{"formula": "Au6MnZr", "sg": "C2/m", "xc": "r2SCAN meta-GGA", "mean Bader atomic volume of zirconium [Å³]": 12.8, "mean Bader atomic volume of manganese [Å³]": 11.5, "mean Bader atomic volume of gold [Å³]": 19.5}
{"formula": "SSc4Se2Si", "sg": "P2/m", "xc": "r2SCAN meta-GGA", "mean Bader atomic volume of scandium [Å³]": 11.3, "mean Bader atomic volume of silicon [Å³]": 29.1, "mean Bader atomic volume of selenium [Å³]": 29.3, "mean Bader atomic volume of sulfur [Å³]": 25.9}
{"formula": "Te3Ti2", "sg": "P-1", "xc": "r2SCAN+rVV10", "mean Bader atomic volume of titanium [Å³]": 11.6, "mean Bader atomic volume of tellurium [Å³]": 34.7}
{"formula": "BiO4Y", "sg": "C2/c", "xc": "r2SCAN meta-GGA", "mean Bader atomic volume of yttrium [Å³]": 12.1, "mean Bader atomic volume of bismuth [Å³]": 13.1, "mean Bader atomic volume of oxygen [Å³]": 13.5}
{"formula": "FeNi2Pd5", "sg": "Pbam", "xc": "r2SCAN meta-GGA", "mean Bader atomic volume of iron [Å³]": 10.3, "mean Bader atomic volume of nickel [Å³]": 11.2, "mean Bader atomic volume of palladium [Å³]": 15.3}
{"formula": "BaPd2SbSn", "sg": "P2_1/m", "xc": "r2SCAN meta-GGA", "mean Bader atomic volume of barium [Å³]": 25.9, "mean Bader atomic volume of palladium [Å³]": 22.7, "mean Bader atomic volume of tin [Å³]": 24.2, "mean Bader atomic volume of antimony [Å³]": 26.3}
{"formula": "Al2La3Pd4", "sg": "C2/m", "xc": "r2SCAN meta-GGA", "mean Bader atomic volume of lanthanum [Å³]": 23.4, "mean Bader atomic volume of palladium [Å³]": 25.7, "mean Bader atomic volume of aluminum [Å³]": 14.5}
{"formula": "Cl6CoCsSc", "sg": "C2", "xc": "r2SCAN+U+rVV10", "mean Bader atomic volume of cesium [Å³]": 38.6, "mean Bader atomic volume of cobalt [Å³]": 10.6, "mean Bader atomic volume of scandium [Å³]": 9.6, "mean Bader atomic volume of chlorine [Å³]": 31.3}
{"formula": "HfNbIn2", "sg": "P4/mmm", "xc": "r2SCAN meta-GGA", "mean Bader atomic volume of hafnium [Å³]": 16.7, "mean Bader atomic volume of niobium [Å³]": 19.8, "mean Bader atomic volume of indium [Å³]": 22.4}
{"formula": "IrNiScSi3", "sg": "I4/mmm", "xc": "r2SCAN meta-GGA", "mean Bader atomic volume of scandium [Å³]": 10.9, "mean Bader atomic volume of nickel [Å³]": 15.7, "mean Bader atomic volume of iridium [Å³]": 20.9, "mean Bader atomic volume of silicon [Å³]": 14.2}
{"formula": "CaGa3Ge", "sg": "Cm", "xc": "r2SCAN meta-GGA", "mean Bader atomic volume of calcium [Å³]": 14.8, "mean Bader atomic volume of gallium [Å³]": 20.7, "mean Bader atomic volume of germanium [Å³]": 26.6}
{"formula": "Ac2CeO6Rb2", "sg": "C2/m", "xc": "r2SCAN meta-GGA", "mean Bader atomic volume of rubidium [Å³]": 27.8, "mean Bader atomic volume of cerium [Å³]": 16.6, "mean Bader atomic volume of actinium [Å³]": 23.5, "mean Bader atomic volume of oxygen [Å³]": 18.6}
{"formula": "YPd2Au", "sg": "P4/mmm", "xc": "r2SCAN meta-GGA", "mean Bader atomic volume of yttrium [Å³]": 13.2, "mean Bader atomic volume of palladium [Å³]": 18.5, "mean Bader atomic volume of gold [Å³]": 21.1}
{"formula": "GaInN2Zr4", "sg": "P-6m2", "xc": "r2SCAN meta-GGA", "mean Bader atomic volume of zirconium [Å³]": 14.5, "mean Bader atomic volume of indium [Å³]": 27.3, "mean Bader atomic volume of gallium [Å³]": 23.7, "mean Bader atomic volume of nitrogen [Å³]": 12.6}
{"formula": "AlFePt2", "sg": "Pmmm", "xc": "r2SCAN meta-GGA", "mean Bader atomic volume of platinum [Å³]": 20.6, "mean Bader atomic volume of iron [Å³]": 10.2, "mean Bader atomic volume of aluminum [Å³]": 5.2}
{"formula": "Co8Hf3Pd", "sg": "R3m", "xc": "r2SCAN meta-GGA", "mean Bader atomic volume of hafnium [Å³]": 13.2, "mean Bader atomic volume of cobalt [Å³]": 12.9, "mean Bader atomic volume of palladium [Å³]": 17.4}